When the reaction SiH4(g) → SiH3* + H* (dissociative adsorption) at two bonded surface atoms (bare Ge and bare Ge) on otherwise H-passivated Ge(110) surface (1.36 nm² simulation cell) is calculated with r²SCAN+rVV10, the Si-Ge distance at the transition state (a bond that the reaction forms) is 2.83 Å, the H-Ge distance at the transition state (a bond that the reaction forms) is 1.65 Å, the Si-H distance at the transition state (a bond that the reaction breaks) is 1.82 Å and the lower bound on the transition state's imaginary frequency is 292 cm-1.
When the reaction SiH4(g) → SiH3* + H* (dissociative adsorption; SiH3 goes to the Ge atom and H to the Si atom) at the two atoms of one dimer (bare Si and bare Ge) on clean (001) surface of silicon with 2×1 periodicity (2.36 nm² simulation cell) is calculated with r²SCAN+rVV10, the Si-Ge distance at the transition state (a bond that the reaction forms) is 2.79 Å, the H-Si distance at the transition state (a bond that the reaction forms) is 1.56 Å, the Si-H distance at the transition state (a bond that the reaction breaks) is 1.83 Å and the lower bound on the transition state's imaginary frequency is 228 cm-1.